Formula  Space group  Case  Functional  Remark  Result
bond scission of adsorbed BHOH that gives BOH* and H* on molybdenum (110)  -  -  r²SCAN+rVV10//rev-vdW-DF2  the same calculation in rev-vdW-DF2 missed its lab check  activation barrier relative to the adsorbed reactant 0.11 eV
aqueous cleavage of the Si-H bond of Si(OSiH3)3-H (a cluster model of silicon's native oxide) by water (helped by F⁻)  -  associative pathway, 3 additional explicit waters, etchant concentration 1 mol/L  ωB97M-V/SMD//B3LYP-D4  this method missed its lab check; the change with temperature is unreliable  Gibbs free energy barrier at 80 °C (largest rise from the reactants or any preceding minimum) 104.7 kJ/mol; log10 of the Eyring rate constant per bond (s⁻¹) at 80 °C and 1 M etchant -2.6
non-crystalline Si3N4 with 4.3 surface NH2 and 4.3 surface NH per square nanometer  -  reaction [C2H3O2]* + Hf(OtBu)4 → OtBu* + [C2H3O2]Hf(OtBu)3 (Hf(OtBu)4 = tetrakis(tert-butoxo)hafnium) at a full inhibitor layer of acetic acid (bound by AcOH + NH2* → C2H3O2* + NH3; 4.3 per nm²), 1.16 nm² slab cell, gas phase at 10 Pa  transition-state theory on r²SCAN+rVV10  not checked against measurements; a higher saddle may lie on the way; crowded by its periodic images; from a constrained structure, not a true saddle; its edge-sharing tetrahedra may be unusually reactive; one patch of a glass that a learned potential made; the slab has a lower form; with estimated vibrations  log10(A / s⁻¹) for the reaction from the adsorbed state at 250 °C 10.0; log10 of the first-order rate constant for reaction of the adsorbed species, in s⁻¹, at 250 °C -15.5
monoclinic HfO2  P21/c  N on O's site, threefold O site, charge -1, no free-carrier scattering, 1e20 defects/cm³, axes a < b < c  PBEsol (partly with r²SCAN force constants) + T-matrix and Boltzmann transport  the same calculation in r2SCAN missed its lab check on dopants that give free carriers; the defect's scattering is probably a little low; the host's anharmonic force constants fit less well than usual  lattice thermal conductivity κ_lat in the [100] direction at 300 K 12.7 W/(m K); lattice thermal conductivity along the b axis at 300 K 14.6 W/(m K); lattice thermal conductivity perpendicular to the ab plane at 300 K 11.0 W/(m K)
amorphous InGaZnO4 of low density (5.53 g/cm³)  -  Zn atom (bonded to 4 O at 1.92 to 2.10 Å), defect-free, quenched sample 4  LAK on r²SCAN geometries  such values missed their lab check; a learned potential made the glass; the sign means little, as η is near 1  ⁶⁷Zn NMR quadrupolar coupling parameter C_Q 21.9 MHz
dissociation equilibrium [Mn(NH3)3(H2O)3]²⁺ ⇄ H⁺ + [Mn(NH3)3(OH)(H2O)]⁺ + H2O in aqueous medium  -  -  PBE0-D3(BJ)/SMD//B3LYP-D4 with 12 explicit outer waters  the same calculation in ωB97M-V/SMD missed its lab check; the method's mean absolute error on like measurements is 2.2 log units  pK_a at 25 °C 7.4
substitutional Ag on Al sites at the (101)[010] symmetric tilt grain boundary of θ-phase CuAl2  -  0.92 nm² per solute atom  RPBE  not checked against measurements; a lower structure of the clean boundary exists  change in ideal work of separation per segregant atom, Rice-Wang thermodynamic model, segregant at its most favourable site on either fracture surface (negative if embrittling) 0.01 eV
gaseous SnF3(OH)⁻  -  doublet, anion of: trifluoro(hydroxo)tin  ωB97X-D3(BJ)  -  maximum Hirshfeld spin population on a single F atom 0.14; Hirshfeld spin on the coordinated OH group 0.06